DFT results

Task: estimate the r²SCAN result for a random alloy of Ga0.733Ru0.267As [F-43m].
Answer: average volume per atom 22 Å^3/atom